Calculated properties

monoclinic HfO<sub>2</sub> [P2<sub>1</sub>/c, #14], H in an interstitial position neighboring the O self-interstitial, net spin 1 μB at charge -2 and 0 μB at charge -3, in a metastable form at charge -3 / DD-r²SCAN (remark: one charge is never the lowest (negative U); the pair isn't bound at some charges; one vibration describes it poorly; the host also self-traps holes; such values missed their lab check) / PL FWHM (0 K, hole capture, initial charge -3): 0.43 eV